First-principles data

Q: What does DD-r2SCAN give for an oxygen vacancy (VO) in cubic scandium(III) oxide (total magnetic moment 0 μB for q = 0 and 1 μB for q = -1)?
A: The configuration coordinate displacement ΔQ for the 0/-1 transition is 1.49 amu^½ Å and the maximum ionic displacement between the 0 and -1 charge states is 0.12 angstrom.

Task: estimate the r2SCAN result for interstitial N in HfZrO4 (Pc) (net spin 1 μB at charge +4 and 0 μB at charge +3, in a metastable form at charge +3) (remark: one charge is never the lowest (negative U); one charge would lose its carrier to a band).
Answer: configuration coordinate displacement ΔQ for the +4/+3 transition 2.97 amu^½ Å and maximum ionic displacement between the +4 and +3 charge states 0.39 angstrom